| Formula | Space group | Method | Result |
|---|---|---|---|
| PbSiCSn | P3m1, No. 156 | LAK | DOS within ~0.2 eV of E_F 0.310 states/eV per atom |
| K₂PtF₄ | Fmmm, No. 69 | PET-OMat-S (machine-learned potential) | bulk modulus B 39 GPa |